DFT results

Si-Cl cleavage in SiH(SiH₃)₂-Cl by F⁻ (halogen-etched Si cluster model, aqueous), explicit solvation by 3 further H2O, 1 mol dm⁻³ etchant, by an associative mechanism by ωB97M-V/SMD//B3LYP-D4 (remark: this method missed its lab check; the change with temperature is unreliable; rough, as its top isn't a saddle) -> Gibbs energy barrier at 80 °C (largest rise from the reactants or any minimum reached first) 40.8 kJ/mol, log10 of the Eyring rate per bond in s⁻¹ (80 °C, 1 mol/L of etchant) 6.8
a-InGaZnO (In:Ga:Zn = 1:3:2), O atom (bonded to 2 Ga and 1 Zn at 1.82 to 2.00 Å) (the higher in coupling of 2 such), defect-free quenched configuration #1 by r²SCAN with semicore states (remark: such values missed their lab check; a learned potential made the glass) -> quadrupole coupling C_Q of ¹⁷O 5.68 MHz